When Ge substituting for Sn (next to 4 Sn) in SiSn (I-4m2) (20% Ge) is calculated with DFT-r2SCAN, the density of states within about 0.4 eV of the Fermi level is 0.036 states/eV per atom.
We ran DFT-PBEsol on stillwellite-type SrBPO5 (P3221) and found that its energy of formation is -2.79 eV per atom.
We ran OFR2 on Ga2Zr2Hf (No. 127) and found that its volume is 19.2 Å³ per atom.
We ran r2SCAN+rVV10 on a Nb dopant on a Ge site in lithium niobate-type zinc metagermanate (sublattice concentration 1/8) and found that its net spin moment of the cell is 0.926 μB and its largest spin moment on one atom is 0.481 μB.